Simulation summary

Formula; Space group; Functional; Result
Ba2ZnTeO6; C2/m, no. 12; r²SCANh; average volume per atom 14.0 Å³ per atom
SbSe2; C2/m, no. 12; r²SCAN+rVV10; exfoliation energy 21.4 meV/Å^2
Ca3Ga4O9; Cmm2, no. 35; MPB, on r²SCAN with the gap of HSE06; minimum center-to-center spacing of two waveguides at a wavelength of 450 nm 1110 nm
ordered Zr0.75Ti0.25O2; P-43m, no. 215; r2SCAN meta-GGA; max. principal κL (300 K, BTE, r2SCAN) 4.95 W m⁻¹ K⁻¹